DFT results

With HSE06, we obtain for C on Si's site next to interstitial H in alpha-quartz SiO2 (space group P3221) (net spin 0 μB at charge +1 and 1 μB at charge 0, in a metastable form at charge 0) (remark: one charge is never the lowest (negative U); one vibration describes it poorly; such barriers missed their lab check, and real ones can be far lower) a classical electron capture barrier at charge +1 from the configuration coordinate diagram of 0.23 eV, an electron capture barrier from Marcus theory (initial charge state +1) of 0.01 eV, a classical hole trapping barrier from configuration-coordinate potential energy curves, defect charge 0 before capture of 1.23 eV and a non-radiative hole-capture barrier by Marcus theory, starting from charge state 0 of 0.81 eV.

Calculations on a Ga atom (bonded to 4 O; 2.58 Å from the defect) at interstitial H (charge +1; as a hydroxyl; nearest metals Zn at 2.4 Å, Ga at 2.6 Å, Zn at 2.6 Å, Zn at 2.7 Å and In at 2.8 Å) in amorphous In-Ga-Zn-O (In:Ga:Zn = 5:1:6) with HSE06 on r2SCAN geometries (remark: such values missed their lab check; a learned potential made the glass; the sign means little, as η is near 1) yield a gallium-71 quadrupolar coupling C_Q of -10.2 MHz.

With HSE06 + a hydrogenic model with r2SCAN's band mass, we obtain for Cu_{i} in ordered In0.5Al0.5P (space group P-4m2) (remark: a lower state may be missing; less sure for a partly filled d or f shell; this method missed its lab check) an ε(+1/0) − E_v of 2.22 eV and an E_c − ε(+1/0) of 0.05 eV.

Calculations on a V_N–O complex near the Al2SiO5/GaN(0001) interface (1.5 Å into the GaN from interface 1, the Ga face, (0001), of GaN against Al2SiO5) with HSE06 (remark: one site in one model; the defect moves or rebonds away from this site; includes a wider rearrangement of the stack; not checked against measurements) yield a binding energy with respect to free atomic oxygen (positive if favorable) for a Fermi level at the GaN valence band edge of 2.49 eV and an E_bind(O) (isolated-atom reference, exothermic positive, E_F at midgap of GaN) of 5.70 eV.